* tetragonal Zr-Rh-Zn-In compound Zr2RhZn2In6 (P4/mmm, #123): r²SCAN mean interband ε2 from 800 to 2500 nm 24
* rhombohedral indium gallium plutonium iodide (In2GaPuI6) (R3, #146): r2SCAN+rVV10 sizes of spin moments (with spin-orbit coupling, Pu) 4.76 μB